DFT results

Crystal, Symmetry, System, Theory, Result
AsBiIn₂, -, "selenium substitutional on arsenic (Se(As)) in a sheet, Se doping level: 25%", r2SCAN, geometric thickness (center to center of the outermost atoms) 3.740 angstrom; mean distance between the dopant and its 4 nearest neighbours 2.857 angstrom; relative change in area per atom 4.201 %
HfTa2C3, P-3m1, "neutral Ta vacancy (site 2 of 3), 48-atom cell", MS2, mean density of states in a window of roughly ±0.4 eV centred on EF 0.258 states/eV per atom
NbScSi₂, "Pmn2₁, #31", "(010) surface, 13.9 Å slab", vdW-DF, theoretical band gap 0.2 eV
AgF₂Li, "R3̄m, #166", "(101̄0) surface, 5.1 Å slab", PBEsol, CBM depth below vacuum 4.5 eV